DFT results

Ga3AlP4 (gallium aluminum phosphide) (space group P-43m, cubic), Ba_Al center, ordered alloy | r2SCAN | barium Bader net charge at a total defect charge of 0 1.29 e | barium Bader net charge at a total defect charge of -1 1.29 e
BaF2(111), top Ba atom (originally bonded to 7 F) carrying 2 NH3, simulation cell with a 1.48 nm² cross-section parallel to the surface | r2SCAN+rVV10 | Bader atomic charge of Ba 1.71 e | total ligand charge by Bader partitioning 0.02 e | Ba atom outward displacement 0.05 angstrom | shortest Ba–surface bond length 2.64 angstrom | number of remaining Ba–surface bonds 7